We ran DFT (r2SCAN) on Bi2ClNdO4 (space group P4/mmm) (at T = 300 K) and found that its lattice thermal conductivity within one 100 nm grain (a) is 6.2 W/(m K), its lattice thermal conductivity within one 100 nm grain (b) is 6.2 W/(m K) and its lattice thermal conductivity within one 100 nm grain (c) is 0.86 W/(m K).
When AlCrLa2O6 (space group C2/m) (at T = 300 K) is calculated with r²SCAN+U, the lattice thermal conductivity within one 100 nm grain (a) is 3.8 W/(m K), the lattice thermal conductivity within one 100 nm grain (b) is 4.9 W/(m K) and the lattice thermal conductivity within one 100 nm grain (c) is 4.6 W/(m K).
We ran r²SCAN+U on BaF6MgV (space group P-31c) (at T = 300 K) and found that its lattice thermal conductivity within one 100 nm grain (a) is 1.8 W/(m K), its lattice thermal conductivity within one 100 nm grain (b) is 1.8 W/(m K) and its lattice thermal conductivity within one 100 nm grain (c) is 1.5 W/(m K).
We ran r²SCAN+rVV10 on LuRbSe2 (space group R-3m) (at T = 600 K) and found that its lattice thermal conductivity within one 100 nm grain (a) is 1.6 W/(m K), its lattice thermal conductivity within one 100 nm grain (b) is 1.6 W/(m K) and its lattice thermal conductivity within one 100 nm grain (c) is 0.91 W/(m K).
We ran DFT (r2SCAN) on Bi2BrO4Sm (space group P4/mmm) (at T = 300 K) and found that its lattice thermal conductivity within one 100 nm grain (a) is 6.7 W/(m K), its lattice thermal conductivity within one 100 nm grain (b) is 6.7 W/(m K) and its lattice thermal conductivity within one 100 nm grain (c) is 0.79 W/(m K).
When Ni5O8 (space group R-3m) (at T = 600 K) is calculated with r²SCAN+U, the lattice thermal conductivity within one 100 nm grain (a) is 12 W/(m K), the lattice thermal conductivity within one 100 nm grain (b) is 12 W/(m K) and the lattice thermal conductivity within one 100 nm grain (c) is 3.2 W/(m K).
When ZnMnInS4 (space group Imma) (at 300 K) is calculated with DFT (r2SCAN) (remark: metallic, and in good metals electrons carry most of the heat; the lattice part leaves out scattering by electrons, so may be too high), the lattice thermal conductivity within one 100 nm grain (a) is 2.8 W/(m K), the lattice thermal conductivity within one 100 nm grain (b) is 2.7 W/(m K) and the lattice thermal conductivity within one 100 nm grain (c) is 2.5 W/(m K).
We ran r²SCAN+rVV10 on ordered Rb0.5Li0.5LaSe2 (space group Cmcm) (at T = 300 K) and found that its lattice thermal conductivity within one 100 nm grain (a) is 1.9 W/(m K), its lattice thermal conductivity within one 100 nm grain (b) is 1.0 W/(m K) and its lattice thermal conductivity within one 100 nm grain (c) is 1.1 W/(m K).
When FeO8Pt3 (space group P63mc) (at T = 300 K) is calculated with DFT (r2SCAN), the lattice thermal conductivity within one 100 nm grain (a) is 11 W/(m K), the lattice thermal conductivity within one 100 nm grain (b) is 11 W/(m K) and the lattice thermal conductivity within one 100 nm grain (c) is 3.5 W/(m K).
We ran DFT (r2SCAN) on Y2RuO6 (space group P21/c) (at 300 K) and found that its lattice thermal conductivity within one 100 nm grain (a) is 2.4 W/(m K), its lattice thermal conductivity within one 100 nm grain (b) is 2.6 W/(m K) and its lattice thermal conductivity within one 100 nm grain (c) is 2.0 W/(m K).
When BaMnO6Rh (space group P312) (at T = 600 K) is calculated with DFT (r2SCAN), the lattice thermal conductivity within one 100 nm grain (a) is 3.0 W/(m K), the lattice thermal conductivity within one 100 nm grain (b) is 3.0 W/(m K) and the lattice thermal conductivity within one 100 nm grain (c) is 1.3 W/(m K).
When GaRuO4 (space group P21/c) (at 600 K) is calculated with DFT (r2SCAN), the lattice thermal conductivity within one 100 nm grain (a) is 5.9 W/(m K), the lattice thermal conductivity within one 100 nm grain (b) is 5.4 W/(m K) and the lattice thermal conductivity within one 100 nm grain (c) is 5.9 W/(m K).
We ran r²SCAN+rVV10 on AtBa2HO (space group C2/m) (at T = 600 K) and found that its lattice thermal conductivity within one 100 nm grain (a) is 0.49 W/(m K), its lattice thermal conductivity within one 100 nm grain (b) is 1.0 W/(m K) and its lattice thermal conductivity within one 100 nm grain (c) is 0.45 W/(m K).
When MoO4Sn (space group I41md) (at T = 300 K) is calculated with DFT (r2SCAN), the lattice thermal conductivity within one 100 nm grain (a) is 13 W/(m K), the lattice thermal conductivity within one 100 nm grain (b) is 13 W/(m K) and the lattice thermal conductivity within one 100 nm grain (c) is 16 W/(m K).
We ran DFT (r2SCAN) on Al2GeN4Zn (space group I-42m) (at T = 300 K) and found that its lattice thermal conductivity within one 100 nm grain (a) is 28 W/(m K), its lattice thermal conductivity within one 100 nm grain (b) is 28 W/(m K) and its lattice thermal conductivity within one 100 nm grain (c) is 17 W/(m K).
We ran r²SCAN+rVV10 on La3CuGeSe7 (space group P63) (at 600 K) and found that its lattice thermal conductivity within one 100 nm grain (a) is 0.75 W/(m K), its lattice thermal conductivity within one 100 nm grain (b) is 0.75 W/(m K) and its lattice thermal conductivity within one 100 nm grain (c) is 0.88 W/(m K).